α-cristobalite SiO2(101) with 4.9 single silanols per nm², band of the C-C stretch of CH bonded to two C (mixed with the bend of CH bonded to two C; the 3rd highest in wavenumber of 4 such; one mode per cell) at the reacting site after the step O-H* + SiPh(OMe)3 → O-SiPh(OMe)2* + MeOH, 1.6 nm² cell; r2SCAN+rVV10 (remark: such values missed their lab check in r2SCAN+rVV10; the product may have lower forms); harmonic wavenumber 1324 cm-1